Computed values

At the ωB97M-V//ωB97X-D3(BJ) level, Br loss from AsBr3⁺ to give AsBr2⁺ in the gas phase (remark: not checked against measurements) shows an E_diss at 0 K of 1.09 eV. At the ωB97M-V//ωB97X-D3(BJ) level, anion dissociation (CFBrI⁻ → CFI + Br⁻, gas phase) (remark: not checked against measurements) shows an E_diss at 0 K of 1.15 eV. According to ωB97M-V//ωB97X-D3(BJ), the gas-phase dissociation IrCp(CO)(PF3)⁺ → IrCp(CO) + PF3⁺ (remark: not checked against measurements; a ground state's spin is unsure) has an E_diss at 0 K of 6.95 eV. At the ωB97M-V//ωB97X-D3(BJ) level, F loss from BF2(NH2)⁺ to give BF(NH2)⁺ in the gas phase (remark: not checked against measurements) shows an E_diss at 0 K of 3.45 eV. At the ωB97M-V//ωB97X-D3(BJ) level, the gas-phase dissociation InH2Et⁺ → InHEt⁺ + H (remark: not checked against measurements) shows an E_diss at 0 K of 0.97 eV. According to ωB97M-V//ωB97X-D3(BJ), the gas-phase dissociation SnH2Et⁺ → SnHEt + H⁺ (remark: not checked against measurements) has an E_diss at 0 K of 8.51 eV. According to ωB97M-V//ωB97X-D3(BJ), the gas-phase dissociation Si(NHSiMe3)⁻ → Si⁻ + NHSiMe3 (remark: not checked against measurements; a ground state's spin is unsure) has an E_diss at 0 K of 3.58 eV. At the ωB97M-V//ωB97X-D3(BJ) level, anion dissociation (MoO2H⁻ → MoO2 + H⁻, gas phase) (remark: not checked against measurements) shows an E_diss at 0 K of 4.60 eV. At the ωB97M-V//ωB97X-D3(BJ) level, the gas-phase dissociation In(allyl)2⁺ → In(allyl)⁺ + allyl (remark: not checked against measurements) shows an E_diss at 0 K of 1.23 eV. At the ωB97M-V//ωB97X-D3(BJ) level, the gas-phase dissociation ZnMe(NEt2)⁻ → Zn(NEt2) + CH3⁻ (remark: not checked against measurements; the ion is at best metastable) shows an E_diss at 0 K of 2.80 eV. According to ωB97M-V//ωB97X-D3(BJ), the reaction WOBr2⁺(g) → WOBr(g) + Br⁺(g) (remark: not checked against measurements) has an E_diss at 0 K of 7.07 eV. At the ωB97M-V//ωB97X-D3(BJ) level, the gas-phase dissociation Htriaz⁻ → (CH3)2CHNHNNC(CH3)2 + H⁻ (parent molecule: 1,3-diisopropyltriazene) (remark: not checked against measurements; more diffuse functions might bind the anion more; the ion is at best metastable) shows an E_diss at 0 K of 1.85 eV. According to ωB97M-V//ωB97X-D3(BJ), O loss from MoO2FCl⁺ to give MoOFCl⁺ in the gas phase (remark: not checked against measurements) has an E_diss at 0 K of 3.50 eV. According to ωB97M-V//ωB97X-D3(BJ), the gas-phase dissociation C3H6⁺ → CH3CHCH⁺ (rearranged) + H (parent molecule: propene) (remark: not checked against measurements) has an E_diss at 0 K of 2.46 eV. At the ωB97M-V//ωB97X-D3(BJ) level, the SbCl⁻ + F dissociation channel of isolated SbFCl⁻ (remark: not checked against measurements; a ground state's spin is unsure) shows an E_diss at 0 K of 4.45 eV. According to ωB97M-V//ωB97X-D3(BJ), the gas-phase dissociation SeH(SMe)⁻ → Se(SMe)⁻ + H (remark: not checked against measurements) has an E_diss at 0 K of 1.58 eV. According to ωB97M-V//ωB97X-D3(BJ), anion dissociation (SiHCl2I⁻ → SiHCl2 + I⁻, gas phase) (remark: not checked against measurements) has an E_diss at 0 K of 1.12 eV. At the ωB97M-V//ωB97X-D3(BJ) level, the gas-phase dissociation NiCl2(NHMe2)⁻ → NiCl2⁻ + HNMe2 (remark: not checked against measurements) shows an E_diss at 0 K of 0.38 eV. At the ωB97M-V//ωB97X-D3(BJ) level, the dissociation of gas-phase Cu(PF3)⁻ into Cu and PF3⁻ (remark: not checked against measurements) shows an E_diss at 0 K of 1.91 eV. At the ωB97M-V//ωB97X-D3(BJ) level, the gas-phase dissociation Zr(NCO)(OMe)3⁺ → Zr(OMe)3 + NCO⁺ (remark: not checked against measurements) shows an E_diss at 0 K of 7.46 eV. At the ωB97M-V//ωB97X-D3(BJ) level, the gas-phase dissociation W(NtBu)2(NMe2)⁺ → W(NtBu)(NMe2)⁺ + NtBu (remark: not checked against measurements; a ground state's spin is unsure; spin-contaminated) shows an E_diss at 0 K of 5.26 eV. According to ωB97M-V//ωB97X-D3(BJ), the SiHF⁻ + I dissociation channel of isolated SiHFI⁻ (remark: not checked against measurements) has an E_diss at 0 K of 3.55 eV. According to ωB97M-V//ωB97X-D3(BJ), the gas-phase dissociation CF3CHO⁺ → CF3CO⁺ + H (parent molecule: trifluoroacetaldehyde) (remark: not checked against measurements) has an E_diss at 0 K of 1.42 eV. According to ωB97M-V//ωB97X-D3(BJ), the gas-phase dissociation Al(acac)3⁺ → Al(acac)2⁺ + acac (acac: acetylacetonato) (remark: not checked against measurements) has an E_diss at 0 K of 1.49 eV. According to ωB97M-V//ωB97X-D3(BJ), O loss from Si(O)H2⁺ to give SiH2⁺ in the gas phase (remark: not checked against measurements; the ion is at best metastable) has an E_diss at 0 K of 4.80 eV. According to ωB97M-V//ωB97X-D3(BJ), the gas-phase dissociation InCl(OtBu)⁺ → In(OtBu) + Cl⁺ (remark: not checked against measurements; the ion is at best metastable) has an E_diss at 0 K of 7.67 eV. At the ωB97M-V//ωB97X-D3(BJ) level, the gas-phase fragmentation [CHBrI2]⁺ (rearranged structure) → [CHI2]⁺ + Br (remark: not checked against measurements) shows an E_diss at 0 K of 1.11 eV. At the ωB97M-V//ωB97X-D3(BJ) level, gas-phase Al⁻ formation from Al(AsH3)⁻ by AsH3 elimination (remark: not checked against measurements) shows an E_diss at 0 K of 0.22 eV. According to ωB97M-V//ωB97X-D3(BJ), the gas-phase dissociation ReO(OMe)⁺ → ReO + OCH3⁺ (rearranged) (remark: not checked against measurements; a ground state's spin is unsure; lacks the spin-orbit correction) has an E_diss at 0 K of 3.67 eV. According to ωB97M-V//ωB97X-D3(BJ), the gas-phase dissociation Y(SiH3)3⁺ (rearranged) → Y(SiH3)2⁺ + SiH3 (remark: not checked against measurements; a ground state's spin is unsure) has an E_diss at 0 K of 2.24 eV. According to ωB97M-V//ωB97X-D3(BJ), the gas-phase dissociation MoCp(allyl)(CO)2⁺ → MoCp(allyl)(CO)⁺ + CO (remark: not checked against measurements; far from the other functionals) has an E_diss at 0 K of 1.46 eV. At the ωB97M-V//ωB97X-D3(BJ) level, the gas-phase dissociation WCl5(C2H4)⁻ → WCl4(C2H4)⁻ + Cl (remark: not checked against measurements) shows an E_diss at 0 K of 2.81 eV.